Computed values

[G0W0 from r2SCAN + r2SCAN relaxation energies] β-silicon nitride, P_{Si} (remark: the host's gap may be too narrow; not converged with the cell's size; not checked against measurements): (+1/-1) level relative to the valence band maximum = 4.36 eV
[r2SCAN with HSE06 band edges] monoclinic zirconium oxide, S_{O}, Wyckoff 4e, neighbour shell 3 × Zr + 1 × O, d_avg = 2.21 Å (remark: a charge may not be stable; the host's gap may be too narrow; the carriers probably lie mostly on the host's atoms): (0/-2) level relative to the valence band maximum = 5.16 eV, (0/-2) level's depth below the conduction band minimum = 0.05 eV
[rev-vdW-DF2] substitutional Sn on the Ga site in freestanding GaS monolayer (remark: such values missed their lab check): (+1/0) level relative to the valence band maximum = 1.49 eV, (+1/0) level's depth below the conduction band minimum = 0.94 eV, charge-state transition energy E(+1/0) on the absolute vacuum scale = -4.96 eV, (0/-1) level relative to the valence band maximum = 2.01 eV, (0/-1) level's depth below the conduction band minimum = 0.42 eV, charge-state transition energy E(0/-1) on the absolute vacuum scale = -4.44 eV
[HSE06 hybrid DFT] an adatom of Bi on free-standing monolayer GaSe (remark: such values missed their lab check): (+1/0) level relative to the valence band maximum = 1.08 eV, (+1/0) level's depth below the conduction band minimum = 1.76 eV, charge-state transition energy E(+1/0) on the absolute vacuum scale = -5.23 eV, (0/-1) level relative to the valence band maximum = 3.05 eV, (0/-1) level's depth below the conduction band minimum = -0.20 eV, charge-state transition energy E(0/-1) on the absolute vacuum scale = -3.26 eV
[r2SCAN+rVV10 + SOC] In on Sn's site in free-standing monolayer SnSe (puckered) (remark: one charge is never the lowest in HSE06 (negative U); such values missed their lab check): (+1/0) level relative to the valence band maximum = 0.46 eV, (+1/0) level's depth below the conduction band minimum = 0.84 eV, charge-state transition energy E(+1/0) on the absolute vacuum scale = -4.18 eV, (0/-1) level relative to the valence band maximum = 0.52 eV, (0/-1) level's depth below the conduction band minimum = 0.78 eV, charge-state transition energy E(0/-1) on the absolute vacuum scale = -4.13 eV
[HSE06 hybrid DFT] 4H-SiC (P63mc), Pt on Si's site, on the 2b site with 4 C neighbours at a mean 1.89 Å (remark: spin-orbit coupling matters here, and is left out; less sure for a partly filled d or f shell; the host's gap may be too narrow): (-1/-2) level relative to the valence band maximum = 2.66 eV, (-1/-2) level's depth below the conduction band minimum = 0.48 eV
[HSE06 hybrid DFT] monoclinic HfO2 (P21/c), F on O's site next to interstitial H, in its lowest form at each charge (remark: the pair may not be bound; not checked against measurements): (+2/0) level relative to the valence band maximum = 3.77 eV, pressure derivative of the (+2/0) level position above the valence-band maximum = 0 meV/GPa, pressure coefficient of EC − ε(+2/0) = 1 meV/GPa
[r2SCAN with HSE06 band edges] magnesia, Ptᵢ (remark: a lower state may be missing; spin-orbit coupling matters here, and is left out; less sure for a partly filled d or f shell; the host's gap may be too narrow): (+1/0) level relative to the valence band maximum = 2.79 eV, (+1/0) level's depth below the conduction band minimum = 3.75 eV
[dielectric-dependent range-separated hybrid r2SCAN] O_S in free-standing puckered monolayer GeS (remark: such values missed their lab check): (0/-1) level relative to the valence band maximum = 2.92 eV, (0/-1) level's depth below the conduction band minimum = 0.54 eV, charge-state transition energy E(0/-1) on the absolute vacuum scale = -3.23 eV
[r2SCAN+rVV10 + SOC] nickel atom replacing hafnium in a free-standing 1T-HfS₂ monolayer (remark: such values missed their lab check): (+2/+1) level relative to the valence band maximum = -0.41 eV, (+2/+1) level's depth below the conduction band minimum = 1.97 eV, charge-state transition energy E(+2/+1) on the absolute vacuum scale = -7.05 eV, (+1/0) level relative to the valence band maximum = -0.63 eV, (+1/0) level's depth below the conduction band minimum = 2.20 eV, charge-state transition energy E(+1/0) on the absolute vacuum scale = -7.28 eV
[r2SCAN meta-GGA] N_O in amorphous In-Ga oxide (In:Ga = 1:2), O site, original bond lengths 1.84 Å (Ga), 2.11 Å (In), 2.19 Å (In) (remark: a learned potential made the glass; not checked against measurements, and a related check on crystals missed; one site in one model; includes a lasting rearrangement of the glass): (+1/-1) level relative to the valence band maximum = 1.22 eV
[HSE06 hybrid DFT] indium(III) antimonide, Feᵢ (remark: an unsure finite-size correction; a lower state may be missing; spin-orbit coupling matters here, and is left out; less sure for a partly filled d or f shell; a charge may not be stable; this method missed its lab check): (+2/+1) level relative to the valence band maximum = 0.07 eV, (+2/+1) level's depth below the conduction band minimum = 0.29 eV
[r2SCAN meta-GGA] an extra Cu atom in amorphous Si4O5N2, mean over cells' lowest sites (remark: not checked against measurements; a learned potential made the glass; a charge between them is left out, as it didn't stay on the guest): (+1/-1) level relative to the valence band maximum = 2.55 eV
[HISS] aluminum nitride, C_{N}, spin magnetic moments of 2 and 1 μB in charge states +1 and 0, respectively (remark: this method missed its lab check): (+1/0) level relative to the valence band maximum = 1.14 eV, (+1/0) level's depth below the conduction band minimum = 5.48 eV
[HSE06 hybrid DFT] N_O in amorphous In-Ga oxide (In:Ga = 3:1), O site originally coordinated by two Ga at 1.84 and 1.88 Å and one In at 2.18 Å (remark: a learned potential made the glass; not checked against measurements, and a related check on crystals missed; one site in one model): (+1/-1) level relative to the valence band maximum = 1.82 eV
[r2SCAN with HSE06 band edges] tantalum(V) nitride (No. 63), B_{Ta}, Wyckoff position 8f, coordinated by 6 N at 2.09 Å on average (remark: a charge may not be stable): (+4/-2) level relative to the valence band maximum = 1.16 eV, (+4/-2) level's depth below the conduction band minimum = 1.11 eV
[HSE06 hybrid DFT] alpha-Al2O3 (R-3c), interstitial Fe (remark: a lower state may be missing; less sure for a partly filled d or f shell; the host's gap may be too narrow; this method missed its lab check): (0/-2) level relative to the valence band maximum = 7.59 eV, (0/-2) level's depth below the conduction band minimum = 0.52 eV
[DD-r2SCAN] gallium(III) nitride, V_{N}-Hᵢ pair, spin magnetic moments of 1 and 0 μB in charge states +1 and 0, respectively (remark: one charge is never the lowest (negative U)): (+1/0) level relative to the valence band maximum = 2.34 eV, (+1/0) level's depth below the conduction band minimum = 1.35 eV
[dielectric-dependent range-separated hybrid r2SCAN] an adatom of W on free-standing monolayer WSe2 (2H) under 2% biaxial tension (remark: the same atoms are lower as another defect; such values missed their lab check): (-1/-2) level relative to the valence band maximum = 2.36 eV, (-1/-2) level's depth below the conduction band minimum = -0.07 eV, charge-state transition energy E(-1/-2) on the absolute vacuum scale = -3.49 eV
[r2SCAN with HSE06 band edges] gallium(III) phosphide, Si_{P} (remark: this method missed its lab check): (0/-1) level relative to the valence band maximum = 0.21 eV, (0/-1) level's depth below the conduction band minimum = 2.05 eV [experimental value: GaP (F-43m): defect level above the valence band 204 meV (for Si, acceptor on P site, ground state); GaP (zincblende, F-43m): defect level above the valence band 0.21 eV (for Si, acceptor, P site)]
[DD-RSH-CAM + a hydrogenic model with r2SCAN's band mass] bixbyite In2O3 (Ia-3), interstitial Na (remark: a lower state may be missing; the host's gap may be too wide; this method missed its lab check): (+1/0) level relative to the valence band maximum = 3.65 eV, (+1/0) level's depth below the conduction band minimum = 0.03 eV
[r2SCAN with HSE06 band edges + a polaron self-interaction correction] cassiterite (stannic oxide), Gd_{Sn} (remark: the host's gap may be too narrow; this method missed its lab check; 4f levels left out): (0/-1) level relative to the valence band maximum = 0.89 eV, (0/-1) level's depth below the conduction band minimum = 1.97 eV
[r2SCAN with HSE06 band edges] boron carbide (No. 8), Tiᵢ (remark: a lower state may be missing; less sure for a partly filled d or f shell; the host's gap may be too narrow): (-1/-2) level relative to the valence band maximum = 3.43 eV, (-1/-2) level's depth below the conduction band minimum = 0.37 eV
[r2SCAN with HSE06 band edges] boron nitride (No. 216), Tiᵢ (remark: a lower state may be missing; not converged with the cell's size; less sure for a partly filled d or f shell; a charge may not be stable; the host's gap may be too narrow): (+1/0) level relative to the valence band maximum = 3.23 eV, (+1/0) level's depth below the conduction band minimum = 2.56 eV